* NaMgAt3 [#194], at 3 GPa: DFT-r2SCAN (remark: without LO-TO splitting) highest optical phonon frequency at Γ 294 cm^-1
* Ca4SeTe3 [#65]: DFT-HSE06 (remark: without LO-TO splitting) highest optical phonon frequency at Γ 240 cm^-1
* scandium sesquiselenide [#71]: PET-OMAD-S (machine-learned potential) (remark: without LO-TO splitting) highest optical phonon frequency at Γ 273 cm^-1
* In2GaAlAs3P [#8], biaxially strained by -1% in the (001) plane: DFT-HSE06 (remark: without LO-TO splitting) highest optical phonon frequency at Γ 363 cm^-1